Simulation summary

* AgBiOS (P4/nmm, #129): DFT (PBE) mass density 8.29 g/cc, energy relative to competing phases 25 meV atom⁻¹, atomization energy per atom 3.42 eV per atom
* Li₂GeS₃ (Cmc2₁, #36): r²SCAN+rVV10 mass density 2.51 g/cc, energy relative to competing phases -20 meV atom⁻¹, atomization energy per atom 3.78 eV per atom
* (H₃O)K₃(HSO₄)₄ (P1, #1): r²SCAN+rVV10 mass density 2.39 g/cc, energy relative to competing phases 11 meV atom⁻¹
* TlTiNbO₅ (P2₁/m, #11): r²SCAN+rVV10 mass density 5.95 g/cc, energy relative to competing phases 20 meV atom⁻¹, atomization energy per atom 6.26 eV per atom